Simulation summary

An O atom (bonded to 2 In and 1 Ga; 3.53 Å from the defect) at an O vacancy (charge 0; the missing O was bonded to 2 In and 1 Zn; nearest metals In at 1.7 Å, In at 2.0 Å, Zn at 2.6 Å, Ga at 3.4 Å and Ga at 3.7 Å) in a-InGaZnO4 was studied in r2SCAN (remark: not checked against measurements; a learned potential made the glass; with the core hole its sign may differ), where its initial-state O 1s core-level shift (CLS) from the mean O binding energy in the defect-free film equals -0.69 eV and its change in the atom's initial-state O 1s binding energy on introducing the defect equals -0.05 eV.